DFT results

one-shot HSE06 on r²SCAN+rVV10 orbitals and geometries predicts that anatase TiO2 (112) (bulk I41/amd, free-standing slab, 6 cation layers) (29 Å² surface cell, 2 H2O added to each of the top and bottom faces) (remark: not checked against measurements; these methods wrongly put other TiO2 phases below rutile) has an E − E(bulk P42/mnm rutile + free H2O) at 0 K of -154.9 meV per cation and a bulk energy of the corresponding polymorph with respect to rutile (P42/mnm) of -90.5 meV per cation.